Computed values

Calculations on orthorhombic Cs2LiVO4 (Cmc2_1, #36) (biaxial ε∥ = +2%, (001) plane) with SevenNet-l3i5 (machine-learned potential) yield a strain energy of 2.589 meV/atom and a half-trace of the in-plane stress tensor (compression negative) of 0.999 GPa.
With DFT-PBEsol, we obtain for orthorhombic Mg2Zn3O5 (Imm2, #44) (biaxial ε∥ = +1%, (001) plane) a strain energy of 0.640 meV/atom and a half-trace of the in-plane stress tensor (compression negative) of 0.913 GPa.
With PET-OMAD-S (machine-learned potential), we obtain for trigonal Cd3SSeTe (P3m1, #156) (biaxial ε∥ = -2%, (11-20) plane) a strain energy of 5.348 meV/atom and a half-trace of the in-plane stress tensor (compression negative) of -1.498 GPa.
Calculations on rhombohedral PbSiP2 (R3m, #160) (biaxial ε∥ = +0.8%, (0001) plane) with PBE+D3(BJ) yield a strain energy of 1.262 meV/atom and a half-trace of the in-plane stress tensor (compression negative) of 0.980 GPa.
Calculations on trigonal Ga4TeSeS2 (P3m1, #156) (+2% strain along [1-100], no Poisson relaxation) with PET-OMAD-S+D3(BJ) (machine-learned potential) yield a strain energy of 2.682 meV/atom and an applied uniaxial stress (σ > 0 for tension) of 1.847 GPa.
With rigid-ion Morse (force field), we obtain for rhombohedral Sn3SiO8 (R-3, #148) (biaxially strained by +1% in the (0001) plane, cell otherwise fixed) a strain energy of 3.954 meV/atom and a half-trace of the in-plane stress tensor (compression negative) of 6.000 GPa.
With PET-OMat-S (machine-learned potential), we obtain for HfMoCN (P3m1) (-1.5% biaxial strain in the (0001) plane) a strain energy of 8.962 meV/atom and a half-trace of the in-plane stress tensor (compression negative) of -8.979 GPa.
Calculations on rhombohedral Au4InBi (R3, #146) (under uniaxial strain of +3% in the [0001] direction) with DFT-PBEsol (remark: doubtful) yield a strain energy of 2.126 meV/atom.
With DFT (LDA), we obtain for Ge4OS3 (Pm) (-1.6% uniaxial strain along [010]) a strain energy of 1.303 meV/atom and an applied uniaxial stress (σ > 0 for tension) of -1.449 GPa.
Calculations on Mg3SnSe2Te2 (Pmmm) (+2.25% uniaxial strain along [001]) with PET-OMAD-S (machine-learned potential) yield a strain energy of 2.840 meV/atom and an applied uniaxial stress (σ > 0 for tension) of 1.653 GPa.
Calculations on rutile SnO2 (shear strain of +1.5% between the [100] and [001] directions) with PBE+SOC yield a strain energy of 0.747 meV/atom and a shear stress component of 1.267 GPa.
Calculations on orthorhombic SrPbSiGeO6 (Pmmm, #47) (biaxial ε∥ = +1.5%, (001) plane) with PBE+D3(BJ) yield a strain energy of 6.236 meV/atom and a half-trace of the in-plane stress tensor (compression negative) of 5.782 GPa.
With MACE-MPA-0+D3(BJ) (machine-learned potential), we obtain for monoclinic ZrSn3S8 (C2/m, #12) (+1% strain along [010], no Poisson relaxation) a strain energy of 1.042 meV/atom and an applied uniaxial stress (σ > 0 for tension) of 1.453 GPa.
With SevenNet-0 (machine-learned potential), we obtain for ZnTe (biaxial ε∥ = +2%, (001) plane) a strain energy of 3.242 meV/atom and a half-trace of the in-plane stress tensor (compression negative) of 0.870 GPa.
With MACE-MPA-0 (machine-learned potential), we obtain for an isolated sheet of GaTe (in-plane εxx = εyy = +2.4%) a strain energy of 8.665 meV/atom and a mean normal membrane stress (tension positive) of 1.468 N/m.
Calculations on monoclinic HfWO4 (Pc, #7) (shear strain of +2.4% between the [001] and [010] directions) with SevenNet-0 (machine-learned potential) yield a strain energy of 0.659 meV/atom and a shear stress component of 0.885 GPa.
With GFN1-xTB (tight binding), we obtain for Ga4PAs3 (I-42m) (-4.5% biaxial strain in the (001) plane, other dimensions held) a strain energy of 44.54 meV/atom and a half-trace of the in-plane stress tensor (compression negative) of -7.611 GPa.
Calculations on LaYAl2O6 (I-42m) (-1.5% uniaxial strain along [001]) with DFT-r2SCAN yield a strain energy of 2.310 meV/atom and an applied uniaxial stress (σ > 0 for tension) of -4.739 GPa.
With DFT-PBEsol, we obtain for monoclinic Ta5NbN6 (Cm, #8) (under uniaxial strain of +1% in the [100] direction) a strain energy of 1.580 meV/atom and an applied uniaxial stress (σ > 0 for tension) of 4.367 GPa.
With PET-OMat-S (machine-learned potential), we obtain for In3GaP4 (R3m) (+1% uniaxial strain along [0001]) a strain energy of 0.905 meV/atom and an applied uniaxial stress (σ > 0 for tension) of 1.140 GPa.
With PET-MAD-S 1.6+D3(BJ) (machine-learned potential), we obtain for HfZrS2Se2 (P3m1) (+2.4% biaxial strain in the (0001) plane, other dimensions held) a strain energy of 12.54 meV/atom and a half-trace of the in-plane stress tensor (compression negative) of 3.358 GPa.
Calculations on AgF (Pm-3m) (+1% biaxial strain in the (001) plane) with DFT-PBEsol yield a strain energy of 0.676 meV/atom and a half-trace of the in-plane stress tensor (compression negative) of 1.113 GPa.
Calculations on GeIn3SbSe7 (P3m1) (-2.25% biaxial strain in the (0001) plane, other dimensions held) with rVV10 yield a strain energy of 10.58 meV/atom and a half-trace of the in-plane stress tensor (compression negative) of -2.961 GPa.
Calculations on trigonal ScIn4GaN6 (P3m1, #156) (biaxial ε∥ = +1.5%, (0001) plane) with SevenNet-0 (machine-learned potential) yield a strain energy of 4.244 meV/atom and a half-trace of the in-plane stress tensor (compression negative) of 2.924 GPa.
Calculations on an isolated sheet of Cd2AsBr (in-plane uniaxial ε = +2.4%, ⊥ shortest lattice translation, other dimensions kept constant) with PET-OMat-S (machine-learned potential) yield a strain energy of 3.112 meV/atom and an in-plane uniaxial stress (+ tensile, − compressive) of 0.921 N/m.
With DFT-r2SCAN, we obtain for LiBaAs (P-6m2) (+2.4% biaxial strain in the (0001) plane) a strain energy of 7.942 meV/atom and a half-trace of the in-plane stress tensor (compression negative) of 2.042 GPa.
With PET-OMat-S (machine-learned potential), we obtain for rhombohedral Sc2In2GaN5 (R3m, #160) (under uniaxial strain of +2% in the [0001] direction) a strain energy of 4.749 meV/atom and an applied uniaxial stress (σ > 0 for tension) of 6.554 GPa.
With PET-OMat-S+D3(BJ) (machine-learned potential), we obtain for tetragonal HfZrO4 (P-4m2, #115) (under uniaxial strain of +3% in the [110] direction) a strain energy of 12.93 meV/atom and an applied uniaxial stress (σ > 0 for tension) of 12.28 GPa.
Calculations on hexagonal WSi2 (P6_222, #180) (biaxial ε∥ = +0.75%, (10-10) plane) with DFT-r2SCAN yield a strain energy of 2.482 meV/atom and a half-trace of the in-plane stress tensor (compression negative) of 3.984 GPa.
Calculations on orthorhombic Mg2Cu (Fddd, #70) (under uniaxial strain of +1% in the [010] direction) with PET-OMat-S (machine-learned potential) yield a strain energy of 0.432 meV/atom and an applied uniaxial stress (σ > 0 for tension) of 0.762 GPa.
With Stillinger-Weber (force field), we obtain for tetragonal Cd2ZnSe3 (I-4m2, #119) (biaxial ε∥ = -2%, (001) plane) a strain energy of 6.760 meV/atom and a half-trace of the in-plane stress tensor (compression negative) of -2.124 GPa.
With PET-OMat-S (machine-learned potential), we obtain for a sheet of SnPtSe4 (+2.4% biaxial strain in its plane) a strain energy of 11.64 meV/atom and a mean normal membrane stress (tension positive) of 1.765 N/m.